{"compound": "amorphous SiO2 surface with an OH density of 4.1 nm⁻²", "system": "reaction C5H13O2Si* + H* → C3H8 + C2H6O2Si* at a full inhibitor layer of trimethoxy(propyl)silane (bound by Si(nPr)(OMe)3 + H* → SiC5H13O2* + CH4O; 2.8 per nm²), A = 1.45 nm² per cell", "method": "ωB97M-V//r2SCAN+rVV10", "remark": "r2SCAN+rVV10 missed its lab check on layers' densities and losses; a higher saddle may lie on the way; one patch of a glass that a learned potential made; the slab has a lower form", "reaction barrier [eV]": 2.79}
{"compound": "otherwise H-terminated Si(001)-(2×1) with rebonded SB steps", "system": "reaction Si2H6(g) → SiH3* + SiH3* (dissociative adsorption) at the two atoms of the upper terrace's last dimer (bare Si and bare Si), A = 4.73 nm² per surface cell", "method": "rev-vdW-DF2//r2SCAN+rVV10", "remark": "r2SCAN+rVV10 missed its lab check on barriers", "activation energy with respect to the adsorbed reactant [eV]": 0.49, "ETS relative to separated reactants [eV]": 0.14, "activation energy of the reverse reaction [eV]": 2.52, "maximum uphill energy along the reaction pathway, from any state to any later one [eV]": 0.49}